{"formula": "pristine (100) surface of TiN", "case": "reaction C4H10N* → C4H9N + H* at a full inhibitor layer of butylamine (bound by BuNH2 → C4H10N* + ½ H2; 5.6 per nm²), 1.78 nm² supercell", "xc": "transition-state theory on optB88-vdW//r2SCAN+rVV10", "remark": "r2SCAN+rVV10 missed its lab check on layers' densities and losses", "common logarithm of the net per-site reaction rate in s⁻¹ at 150 °C, competition from other reactions ignored": -8.2, "common logarithm of the net per-site reaction rate in s⁻¹ at 250 °C, competition from other reactions ignored": -3.1, "common logarithm of the net per-site reaction rate in s⁻¹ at 350 °C, competition from other reactions ignored": 0.4, "common logarithm of the net per-site reaction rate in s⁻¹ at 450 °C, competition from other reactions ignored": 2.9}
{"formula": "bare Ru(0001)", "case": "reaction Hf(NMe2)4 → C8H23HfN4* + H* (by C-H scission; Hf(NMe2)4 = tetrakis(dimethylamido)hafnium) at a full inhibitor layer of phenol (bound by phenol → C6H5O* + ½ H2; 2.5 per nm²), 1.57 nm² cell, gas at 10 Pa", "xc": "transition-state theory on optB88-vdW//r2SCAN+rVV10", "remark": "not checked against measurements; assumes that the H is carried off; with estimated vibrations", "common logarithm of the net per-site reaction rate in s⁻¹ at 150 °C, competition from other reactions ignored": -4.3, "common logarithm of the net per-site reaction rate in s⁻¹ at 250 °C, competition from other reactions ignored": -4.7, "common logarithm of the net per-site reaction rate in s⁻¹ at 350 °C, competition from other reactions ignored": -5.0}
{"formula": "amorphous HfO2 film surface with an areal OH density of 6.7/nm²", "case": "reaction [C4H9S]* + HfCpCl3 → Cl* + [C4H9S]Hf(C5H5)Cl2 (HfCpCl3 = trichloro(cyclopentadienyl)hafnium) at a full inhibitor layer of butanethiol (bound by BuSH + OH* → C4H9S* + H2O; 3.3 per nm²), less one molecule per cell,, in-plane cell area 1.19 nm², pressure of the gas 10 Pa", "xc": "transition-state theory on r2SCAN+rVV10", "remark": "not checked against measurements; an unconfirmed saddle; one patch of a glass that a learned potential made; with estimated vibrations", "common logarithm of the net per-site reaction rate in s⁻¹ at 150 °C, competition from other reactions ignored": -5.5, "common logarithm of the net per-site reaction rate in s⁻¹ at 250 °C, competition from other reactions ignored": -1.2, "common logarithm of the net per-site reaction rate in s⁻¹ at 350 °C, competition from other reactions ignored": -0.7}
{"formula": "methylated amorphous SiO2 (a model of SiOCH), with 2.8 Si-CH3 and 1.4 OH per nm², carrying the product of O-H* + Mo(MeCp)(CO)2(NO) → O-Mo(CO)2(NO)* + MeCpH", "case": "reaction Mo(CO)2(NO)* + H2 → Mo(CO)(NO)(H2)* + CO, 1.45 nm² cell, gas at 10 Pa", "xc": "transition-state theory on r2SCAN+rVV10", "remark": "not checked against measurements; a lower path may exist; one patch of a glass that a learned potential made; the slab may have a lower form", "common logarithm of the net per-site reaction rate in s⁻¹ at 150 °C, competition from other reactions ignored": -19.4, "common logarithm of the net per-site reaction rate in s⁻¹ at 250 °C, competition from other reactions ignored": -15.0, "common logarithm of the net per-site reaction rate in s⁻¹ at 350 °C, competition from other reactions ignored": -12.0, "common logarithm of the net per-site reaction rate in s⁻¹ at 450 °C, competition from other reactions ignored": -9.8}
{"formula": "amorphous TiO2 film surface with an areal OH density of 4.1/nm²", "case": "reaction O-H* + TiCl4 → O-TiCl3* + HCl at a full inhibitor layer of acetylacetone (enol) (bound by Hacac + OH* → C5H7O2* + H2O; 2.0 per nm²), in-plane cell area 1.46 nm², pressure of the gas 10 Pa", "xc": "transition-state theory on ωB97M-V//r2SCAN+rVV10", "remark": "not checked against measurements; from a constrained structure, not a true saddle; one patch of a glass that a learned potential made; the products lie above the transition state; with estimated vibrations", "common logarithm of the net per-site reaction rate in s⁻¹ at 150 °C, competition from other reactions ignored": 4.2, "common logarithm of the net per-site reaction rate in s⁻¹ at 250 °C, competition from other reactions ignored": 4.2, "common logarithm of the net per-site reaction rate in s⁻¹ at 350 °C, competition from other reactions ignored": 4.1}
{"formula": "bare NiAl(110)", "case": "reaction Hf(NMe2)4 → Hf(NMe2)3* + NMe2* (Hf(NMe2)4 = tetrakis(dimethylamido)hafnium) at a full inhibitor layer of butanethiol (bound by BuSH → C4H9S* + ½ H2; 6.5 per nm²), 0.92 nm² cell, gas at 10 Pa", "xc": "transition-state theory on rev-vdW-DF2//r2SCAN+rVV10", "remark": "not checked against measurements; a product has no bond to the surface, and might desorb; a surface atom is drawn up, over an unknown barrier; an inhibitor lifts off the surface, over an unknown barrier; an unconfirmed saddle; crowded by its periodic images; includes a rearrangement of the surface; the product can fall back, so it assumes a further step that takes 1 s; with estimated vibrations", "common logarithm of the net per-site reaction rate in s⁻¹ at 150 °C, competition from other reactions ignored": -34.8, "common logarithm of the net per-site reaction rate in s⁻¹ at 250 °C, competition from other reactions ignored": -31.9, "common logarithm of the net per-site reaction rate in s⁻¹ at 350 °C, competition from other reactions ignored": -29.9}
{"formula": "clean (110) surface of tungsten", "case": "reaction MoCl5 → MoCl4* + Cl* at a full inhibitor layer of benzoic acid (bound by PhCOOH → C7H5O2* + ½ H2; 2.0 per nm²), in-plane cell area 1.48 nm², pressure of the gas 10 Pa", "xc": "transition-state theory on rev-vdW-DF2//r2SCAN+rVV10", "remark": "not checked against measurements; the inhibitors move aside, over an unknown barrier; the product can fall back, so it assumes a further step that takes 1 s; with estimated vibrations", "common logarithm of the net per-site reaction rate in s⁻¹ at 250 °C, competition from other reactions ignored": -2.9, "common logarithm of the net per-site reaction rate in s⁻¹ at 400 °C, competition from other reactions ignored": -5.3, "common logarithm of the net per-site reaction rate in s⁻¹ at 550 °C, competition from other reactions ignored": -6.9}
{"formula": "clean (110) surface of molybdenum", "case": "reaction [C5H4N]* + MoO2Cl2 → Cl* + [C5H4N]MoO2Cl* at a full inhibitor layer of pyridine (bound by pyridine → C5H4N* + ½ H2; 4.6 per nm²), in-plane cell area 1.54 nm², pressure of the gas 10 Pa", "xc": "transition-state theory on rev-vdW-DF2//r2SCAN+rVV10", "remark": "not checked against measurements; from a constrained structure, not a true saddle; the adsorbed precursor is ionized, so this holds only at about one per cell; the product can fall back, so it assumes a further step that takes 1 s; with estimated vibrations", "common logarithm of the net per-site reaction rate in s⁻¹ at 250 °C, competition from other reactions ignored": -12.4, "common logarithm of the net per-site reaction rate in s⁻¹ at 400 °C, competition from other reactions ignored": -12.8, "common logarithm of the net per-site reaction rate in s⁻¹ at 550 °C, competition from other reactions ignored": -13.1}
{"formula": "Cu2O(100) with 5.6 bridging OH per 100 Å² (model for the native oxide on copper)", "case": "reaction Ru(EtCp)2 → C14H17Ru* + H* (by C-H scission, and then H2O leaves to the gas; Ru(EtCp)2 = bis(ethylcyclopentadienyl)ruthenium) at a full inhibitor layer of 3-hexyne (bound by hexyne + H* → C6H11*; 2.8 per nm²), less one molecule per cell,, in-plane cell area 1.43 nm², pressure of the gas 10 Pa", "xc": "transition-state theory on rev-vdW-DF2//r2SCAN+rVV10", "remark": "not checked against measurements; with estimated vibrations", "common logarithm of the net per-site reaction rate in s⁻¹ at 150 °C, competition from other reactions ignored": -7.6, "common logarithm of the net per-site reaction rate in s⁻¹ at 250 °C, competition from other reactions ignored": -6.4, "common logarithm of the net per-site reaction rate in s⁻¹ at 350 °C, competition from other reactions ignored": -5.5}
{"formula": "clean (111) surface of copper", "case": "reaction [C8H17O3P]H* + HfCl4 → [C8H17O3P]HfCl3* + HCl at a full inhibitor layer of octylphosphonic acid (bound by OctPO3H2 → PC8H18O3* + ½ H2; 5.4 per nm²), less one molecule per cell,, in-plane cell area 1.48 nm², pressure of the gas 10 Pa", "xc": "transition-state theory on r2SCAN+rVV10", "remark": "not checked against measurements; from a constrained structure, not a true saddle; the reference layer relaxed to a lower form; the separated products may be too high; the top may be a constrained point on the way into the layer; with estimated vibrations", "common logarithm of the net per-site reaction rate in s⁻¹ at 150 °C, competition from other reactions ignored": -10.4, "common logarithm of the net per-site reaction rate in s⁻¹ at 250 °C, competition from other reactions ignored": -8.6, "common logarithm of the net per-site reaction rate in s⁻¹ at 350 °C, competition from other reactions ignored": -7.3}
{"formula": "hydroxylated hexagonal La2O3(0001), with 10.0 OH per nm²", "case": "reaction [C6H6N]* + HfCl4 → Cl* + [C6H6N]HfCl3 at a full inhibitor layer of aniline (bound by aniline + OH* → C6H6N* + H2O; 3.3 per nm²), 1.20 nm² cell, gas at 10 Pa", "xc": "transition-state theory on optB88-vdW//r2SCAN+rVV10", "remark": "not checked against measurements; from a constrained structure, not a true saddle; in the adsorbed product the ligand only bridges to the surface; other bonds change too; the constraint may raise the top; the products lie above the transition state; the slab has a lower form; the surface has many forms, and lower ones may exist; with estimated vibrations", "common logarithm of the net per-site reaction rate in s⁻¹ at 150 °C, competition from other reactions ignored": 1.5, "common logarithm of the net per-site reaction rate in s⁻¹ at 250 °C, competition from other reactions ignored": 0.8, "common logarithm of the net per-site reaction rate in s⁻¹ at 350 °C, competition from other reactions ignored": 0.3}